monoclinic HfO<sub>2</sub>, hafnium-site iridium (Ir<sub>Hf</sub>), net magnetization 0 μB (q = +1), 1 μB (q = 0)
functional: DFT-r2SCAN
remark: the spin is unsure; a lower electronic state was found; such energies were too low in their lab check
vertical emission energy for recombination of a conduction band electron with the defect in charge state +1: 2.21 eV

4H-SiC (P6<sub>3</sub>mc, #186), silicon-site sulfur (S<sub>Si</sub>), at a cubic (k) Si lattice site, total spin moment 1 μB in the +1 charge state and 0 μB in the 0 charge state
functional: DFT-r2SCAN
remark: the same atoms are lower as another defect; such energies were too low in their lab check
vertical emission energy for recombination of a conduction band electron with the defect in charge state +1: 0.39 eV
vertical defect-to-conduction-band transition energy, initial charge 0: 1.16 eV
vertical luminescence energy for valence-band hole capture, initial defect charge 0: 1.44 eV
vertical hole photoionization energy of the defect in charge state +1: 2.22 eV

low quartz (SiO<sub>2</sub>), oxygen-site arsenic (As<sub>O</sub>), net magnetization 0 μB (q = +1), 1 μB (q = 0)
functional: DFT-r2SCAN
remark: the spin is unsure; a lower state was found; such energies were too low in their lab check
vertical emission energy for recombination of a conduction band electron with the defect in charge state +1: 3.85 eV
vertical defect-to-conduction-band transition energy, initial charge 0: 5.83 eV
vertical luminescence energy for valence-band hole capture, initial defect charge 0: 0.78 eV
vertical hole photoionization energy of the defect in charge state +1: 2.76 eV

β-Si<sub>3</sub>N<sub>4</sub> (P6<sub>3</sub>/m, #176), complex of silicon on the nitrogen site and a vacancy on the nitrogen sublattice (Si<sub>N</sub>–V<sub>N</sub>), first N site 3-coordinate by Si, mean 1.74 Å, second N site 3-coordinate by Si, mean 1.74 Å, spin-only moments 1 μB (charge -1) and 0 μB (charge -2)
functional: DFT-r2SCAN
remark: one charge is never the lowest (negative U); such energies were too low in their lab check
vertical emission energy for recombination of a conduction band electron with the defect in charge state -1: 1.23 eV
vertical defect-to-conduction-band transition energy, initial charge -2: 2.70 eV
vertical luminescence energy for valence-band hole capture, initial defect charge -2: 2.29 eV
vertical hole photoionization energy of the defect in charge state -1: 3.76 eV